Calculated properties

elemental ruthenium in P6₃/mmc, Sc substitutional / RPBE on r²SCAN geometries (remark: not checked against measurements) / dissolution energy of Sc, referenced to bulk Sc -0.25 eV